DFT results

formula & system & method & remark & shortest edge of the pseudocubic cell [Å] & middle edge of the pseudocubic cell [Å] & longest edge of the pseudocubic cell [Å] \\
\hline
(Al, Cl)-codoped ZrO$_{2}$ in the antipolar Pbca structure (6.25% cation and 3.12% anion substitution, respectively) & fully relaxed Zr$_{30}$Al$_{2}$O$_{62}$Cl$_{2}$ supercell, one special quasi-random structure & DFT (PBEsol) & not checked against measurements & 5.015 & 5.087 & 5.273 \\